We ran r2SCAN meta-GGA on VRh (Cmmm) and found that its largest site-resolved magnetic moment is 0.52 Bohr magnetons, its magnetization is 0.00 T, its absolute spin polarisation at the Fermi level is 0.0 % and its E(lowest non-FM order) − E(FM) is -4 meV per magnetic atom.

When KPbNbTcO6 (P4/nmm) is calculated with r2SCAN+rVV10, the largest site-resolved magnetic moment is 1.55 Bohr magnetons, the magnetization is 0.00 T and the E(lowest non-FM order) − E(FM) is -133 meV per magnetic atom.

When MgCo$_3$O$_6$ (C2/m, no. 12) is calculated with r2SCAN+U, the largest site-resolved magnetic moment is 1.04 Bohr magnetons, the magnetization is 0.00 T and the E(lowest non-FM order) − E(FM) is -6 meV per magnetic atom.

When NaY$_2$C (P6$_3$/mmc, no. 194) is calculated with r2SCAN meta-GGA, the largest site-resolved magnetic moment is 0.15 Bohr magnetons, the magnetization is 0.17 T, the absolute spin polarisation at the Fermi level is 39 % and the E(lowest non-FM order) − E(FM) is 29 meV per magnetic atom.